Computed values

Calculations on tetragonal Fe-Co-Ni compound Fe$_{2}$Co$_{3}$Ni$_{3}$ (P$\bar{4}$m2, #115) (under +4.5% shear between [110] and [001]) with GGA-PBE yield a density of states within about 0.2 eV of the Fermi energy of 0.735 states/eV per atom, a spin polarization near the Fermi level of -53.85 % and a largest local magnetic moment (spin contribution) of 2.715 μB.
Calculations on orthorhombic SnGeO$_{4}$ (Pmn2$_{1}$, #31) (under +3.38% shear between [001] and [100]) with GLLB-SC yield an electron effective mass of 0.23 m_e.
With optB88-vdW, we obtain for hexagonal B$_{2}$NSb (P$\bar{6}$m2, #187) a computed VBM–CBM gap of 0.00 eV.
Calculations on SiO2 (P6422) (-0.75% uniaxial strain along [1-100]) with BKS (force field) yield a strain-induced change in total energy of 0.325 meV/atom and a uniaxial stress σ (positive in tension) of -0.993 GPa.
Calculations on rhombohedral Pt-Ni-Al compound Pt$_{3}$NiAl$_{4}$ (R3, #146) ((0001) biaxial strain, ε = -2.4%) with GGA-PBEsol (remark: doubtful) yield a density of states within about 0.2 eV of the Fermi energy of 0.184 states/eV per atom.
Calculations on an ultrathin sheet of tungsten rhenium sulfide (WRe$_{2}$S$_{6}$) with GGA-PBEsol yield an E$_{f}$ of -0.52 eV/atom.
With PET-OMat-S (machine-learned potential), we obtain for trigonal scandium gallium aluminum nitride (ScGaAl$_{2}$N$_{4}$) (P3m1, #156) an E$_{f}$ of -1.22 eV/atom.
With PBE+U, we obtain for monoclinic Mg$_{3}$MnGe$_{2}$O$_{8}$ (P2$_{1}$/c, #14) a lattice parameter along the a axis of 5.021 Å, a lattice parameter b of 10.50 Å, a c-axis length of 7.930 Å and a β (conventional cell) of 129.0 °.
With DFT-LDA, we obtain for tetragonal Rh-Cu-Al compound RhCuAl$_{2}$ (P4/mmm, #123) a density of states within about 0.2 eV of the Fermi energy of 0.285 states/eV per atom and an average Fermi velocity of 7.295 10⁵ m/s.
Calculations on orthorhombic potassium sodium nickel fluoride (KNaNiF$_{4}$) (Fmm2, #42) (pressure: 2.5 GPa) with DFT-LDA yield a computed VBM–CBM gap of 1.29 eV.
With PBE+D3(BJ), we obtain for Hf2SSe3 (P3m1) a C33 of 44.90 GPa and a C44 of 13.41 GPa.
Calculations on cubic ScGe$_{2}$TaO$_{6}$ (Fm$\bar{3}$m, #225) with DFT-LDA yield a lattice parameter along the a axis of 7.890 Å, a density of 6.316 g/cm^3 and a mean distance to the closest neighbouring atom of 2.117 Å.
Calculations on Mn3Fe3GaSi (R3m) (+1% uniaxial strain along [0001]) with GGA-PBE (remark: doubtful) yield an average volume per atom of 11.7 A^3/atom.
With GGA-PBE, we obtain for tetragonal chromium sodium nitride (Cr$_{3}$NaN) (P$\bar{4}$m2, #115) an average volume per atom of 13.5 A^3/atom.
With r²SCAN, we obtain for orthorhombic CdHgSTe (Pmm2, #25) an average volume per atom of 30.4 A^3/atom.
Calculations on orthorhombic Pb$_{3}$Sn$_{3}$STe$_{5}$ (Pmmm, #47) (+0.75% [001] uniaxial strain) with PET-OMAD-S (machine-learned potential) yield a strain-induced change in total energy of 0.192 meV/atom and a uniaxial stress σ (positive in tension) of 0.257 GPa.